DFT results

orthorhombic Au2ZnSn (space group Pmmn, orthorhombic)
functional: DFT (r2SCAN)
remark: elastically unstable
elastic tensor component C11: 133 GPa
elastic tensor component C12: 98.5 GPa
elastic tensor component C13: 75.6 GPa
elastic tensor component C22: 138 GPa
elastic tensor component C23: 69.8 GPa
elastic tensor component C33: 81.7 GPa

trigonal Al2VF9 (space group P-3m1, trigonal)
functional: r2SCAN+U
elastic tensor component C11: 213 GPa
elastic tensor component C12: 68.8 GPa
elastic tensor component C13: 100 GPa
elastic tensor component C33: 188 GPa
elastic tensor component C44: 102 GPa
elastic tensor component C14: -43.8 GPa

Ti2Pt2Zn (space group P4/mbm)
functional: DFT (r2SCAN)
elastic tensor component C11: 218 GPa
elastic tensor component C12: 168 GPa
elastic tensor component C13: 141 GPa
elastic tensor component C33: 218 GPa
elastic tensor component C44: 68.8 GPa
elastic tensor component C66: 76.4 GPa

monoclinic Y2Sc (space group C2/m, monoclinic)
functional: DFT (r2SCAN)
elastic tensor component C46: -0.4 GPa

cubic ScMnRuAl (space group F-43m, cubic)
functional: DFT (r2SCAN)
elastic tensor component C11: 217 GPa
elastic tensor component C12: 93.1 GPa
elastic tensor component C44: 101 GPa

triclinic CaSn2F6 (space group P-1, triclinic)
functional: r2SCAN+rVV10
elastic tensor component C11: 59.0 GPa
elastic tensor component C12: 10.5 GPa
elastic tensor component C13: 20.8 GPa
elastic tensor component C22: 74.4 GPa
elastic tensor component C23: 11.1 GPa
elastic tensor component C33: 41.7 GPa

monoclinic Mn3O4F2 (space group C2/m, monoclinic)
functional: r2SCAN+U
elastic tensor component C11: 328 GPa
elastic tensor component C12: 35.6 GPa
elastic tensor component C13: 135 GPa
elastic tensor component C22: 433 GPa
elastic tensor component C23: 125 GPa
elastic tensor component C33: 355 GPa

monoclinic PtSnTe4 (space group P2/m, monoclinic)
functional: r2SCAN+rVV10
elastic tensor component C46: -8.6 GPa

orthorhombic La2OTe2 (space group Ibam, orthorhombic)
functional: r2SCAN+rVV10
elastic tensor component C44: 19.2 GPa
elastic tensor component C55: 32.8 GPa
elastic tensor component C66: 23.2 GPa

orthorhombic lanthanum dititanate (La2Ti2O7) (space group Cmc2_1, orthorhombic)
functional: DFT (r2SCAN)
elastic tensor component C11: 323 GPa
elastic tensor component C12: 95.3 GPa
elastic tensor component C13: 154 GPa
elastic tensor component C22: 217 GPa
elastic tensor component C23: 60.3 GPa
elastic tensor component C33: 193 GPa

Sc4AuGa3 (space group Pmm2)
functional: DFT (r2SCAN)
elastic tensor component C11: 83.2 GPa
elastic tensor component C12: 85.8 GPa
elastic tensor component C13: 66.0 GPa
elastic tensor component C22: 147 GPa
elastic tensor component C23: 52.3 GPa
elastic tensor component C33: 178 GPa

CaSnGeO5 (space group C2/c)
functional: DFT (r2SCAN)
remark: elastically unstable
elastic tensor component C46: 44.9 GPa